Simulation summary

Calculations on LaYTl2Te2S2 (P2/m, No. 10) with PBEsol (remark: doubtful: the cell and its end members may not have kept one structure) yield an alloy formation enthalpy from the P2/m parent compounds LaYTl2S4 and LaYTl2Te4 of 78.81 meV/atom.
With HSE06, we obtain for LaYTl2TeS3 (Pm, No. 6) (remark: doubtful: it includes the strain energy of another functional's geometry) an alloy formation enthalpy from the P2/m parent compounds LaYTl2S4 and LaYTl2Te4 of 20.20 meV/atom.
With vdW-DF-cx, we obtain for LaYTl2Te3S (Pm) (remark: doubtful: it includes the strain energy of another functional's geometry) an alloy formation enthalpy from the P2/m parent compounds LaYTl2S4 and LaYTl2Te4 of 26.01 meV/atom.